Simulation summary

1. reaction Mo((CH3)3CN)2(N(CH3)2)2* → Mo((CH3)3CN)(N(CH3)2)2* + (CH3)3CN* on Mo(110) precovered with 1.1 (CH3)3CN per nm², 1.75 nm² surface supercell: harmonic transition-state theory on r²SCAN+rVV10//rev-vdW-DF2 (remark: the same calculation in rev-vdW-DF2 missed its lab check on clean surfaces' barriers; only an estimate, as no saddle converged; may be too fast, as any rise to the separated fragments isn't counted) base-10 logarithm of the reaction probability per incident gas molecule at 300 °C, if not blocked by the layer 0.0
2. reaction Ru(C6H6)(chd)* → Ru(cyclo[CCHCHCHCHCH])(chd)* + H* on Ru(0001) precovered with 3.8 NH per nm², 1.59 nm² cell, chd: 1,3-cyclohexadiene: harmonic transition-state theory on RPBE//rev-vdW-DF2 (remark: any barrier to entering the layer is left out; may be too fast, as any rise to the separated fragments isn't counted) base-10 logarithm of the reaction probability per incident gas molecule at 300 °C, if not blocked by the layer -15.5
3. the reaction Rh(acac)3* → Rh(acac)2* + acac* on Rh(111) precovered with 7.6 H per nm², 1.57 nm² cell, acac: acetylacetonate: harmonic transition-state theory on rev-vdW-DF2 (remark: this method missed its lab check on clean surfaces' barriers; any barrier to entering the layer is left out; no saddle, and the path may rise further; may be too fast, as any rise to the separated fragments isn't counted) base-10 logarithm of the reaction probability per incident gas molecule at 300 °C, if not blocked by the layer -0.8
4. bond-breaking step HCHO* → HCO* + hydrogen adatom on iridium (111) with a preadsorbed CH density of 3.9 nm⁻², 1.03 nm² surface supercell: harmonic transition-state theory on r²SCAN+rVV10//rev-vdW-DF2 (remark: the same calculation in rev-vdW-DF2 missed its lab check on clean surfaces' barriers; any barrier to entering the layer is left out; the saddle is mainly another motion than the bond's breaking) base-10 logarithm of the reaction probability per incident gas molecule at 300 °C, if not blocked by the layer 0.0
5. the reaction Cu(hfac)2* → Cu(CF3C(O)CC(CF3)O)(hfac)* + H* on Al-terminated θ-CuAl2(001) precovered with 15.9 Al per nm², 1.83 nm² cell, hfac: hexafluoroacetylacetonate: harmonic transition-state theory on optB88-vdW//rev-vdW-DF2 (remark: the same calculation in rev-vdW-DF2 missed its lab check on clean surfaces' barriers; only an estimate, as no saddle converged; may be too fast, as any rise to the separated fragments isn't counted) log10 of the reactive sticking coefficient at 300 °C 0.0